Calculated properties

hybrid DFT (HSE06) predicts that a (100) slab of La4N2Se3 (C2/c) (terminated by half a plane of Se, with Se and La beneath, from the bulk band edges) has an ionization potential of 6.03 eV. DFT (r2SCAN) gives a (111) slab of CoFe2Ge (F-43m) (Fe-terminated, with Ge beneath and, on the other side, Fe-terminated, with Co beneath) a mean surface energy of 2.13 J/m² and a mean tensile surface stress averaged over directions of 0.8 N/m. r²SCAN+rVV10 with HSE06 band edges gives Mg on In's site in SrIn2S4 (Fddd) (site 32h at 0.09 0 0.95) (remark: further charges may be stable) a unpaired electrons (charge 0) of 1 and a unpaired electrons (charge -1) of 0.00. hybrid DFT (HSE06) gives a configurationally random alloy of Ba4Nb0.75Ta1.25O9 (P63/m) a calculated band gap with spin-orbit coupling of 5.36 eV and a calculated gap bowing of 0.36 eV. hybrid DFT (HSE06) predicts that Sn on Ge's site next to interstitial O in diamond-cubic Ge (Fd-3m) has a binding energy (positive if they attract) (Sn_Ge(0) + O_i(0) → Sn_Ge–O_i(0)) of -0.07 eV. hybrid DFT (HSE06) gives Ge on the La site adjacent to Ge on the La site in hexagonal La2O3 (P-3m1) a binding energy (positive if they attract) (Ge_La(+1) + Ge_La(+1) → Ge_La–Ge_La(+2)) of -0.13 eV, a binding energy (positive if they attract) (Ge_La(-1) + Ge_La(+1) → Ge_La–Ge_La(0)) of 0.69 eV and a binding energy (positive if they attract) (Ge_La(-1) + Ge_La(-1) → Ge_La–Ge_La(-2)) of 0.35 eV. r²SCAN with HSE06 band edges gives C on the O site in Ba3SiO5 (I4/mcm) (site 16l at 0.13 0.63 0.34) (remark: further charges may be stable) a zero phonon line (electron capture at charge 0) of 2.65 eV, a relaxation energy (electron capture at charge 0) of 0.87 eV, a mean phonon energy (electron capture at charge 0) of 61 meV, a lower bound on the Huang Rhys factor (electron capture at charge 0) of 14.1, a classical barrier to nonradiative capture (electron capture at charge 0) of 0.91 eV and an emission peak if radiative (electron capture at charge 0) of 1.78 eV. hybrid DFT (HSE06) gives Na on the Zn site adjacent to an O vacancy in wurtzite ZnO (P63mc) a net spin moment (charge +1) of 0 μB and a net spin moment (charge -1) of 0 μB. r²SCAN with HSE06 band edges predicts that As on the Te site in orthorhombic FeTe2 (in the growth that favours it most) has a formation energy with Fermi level in mid gap of 0.23 eV. r²SCAN+rVV10 with HSE06 band edges gives Cd vacancy in Mg2Cd3TeS4 (I-4m2) (site 4e at 0 0 0.19) (remark: further charges may be stable) a zero phonon line (electron capture at charge -1) of 0.50 eV, a relaxation energy (electron capture at charge -1) of 0.31 eV, a mean phonon energy (electron capture at charge -1) of 23 meV, a lower bound on the Huang Rhys factor (electron capture at charge -1) of 13.7 and a classical barrier to nonradiative capture (electron capture at charge -1) of 0.03 eV. DFT (r2SCAN) predicts that a (10-10) slab of trigonal GdH3 (GdH3-terminated, with H beneath, from the bulk band edges) has an ionization potential of 2.74 eV. r²SCAN+rVV10 predicts that a neutral H vacancy in PuH2P2O6 (P-3m1) (H-rich) has a unrelaxed formation energy of 1.79 eV and a change of net moment of 1 μB. DFT (r2SCAN) gives a (10-10) slab of C14 Zn2Ti (P63/mmc) (Ti2Zn-terminated, with 2 Zn beneath) a tensile surface stress averaged over directions of 1.3 N/m. DFT (r2SCAN) gives an excess electron self-trapped as a small polaron in Hg2P3Cl (C2/c) (remark: no self-trapped carrier was found) a trapping energy of 0.00 eV. r²SCAN with HSE06 band edges predicts that a Li-on-Hf antisite in HfLi2O3 (C2/c) has a unpaired electrons (charge -2) of 1 and a unpaired electrons (charge -3) of 0.00. DFT (r2SCAN) predicts that a self-trapped hole polaron in CuSrSeF (P4/nmm) (remark: no self-trapped carrier was found) has a trapping energy of 0.00 eV.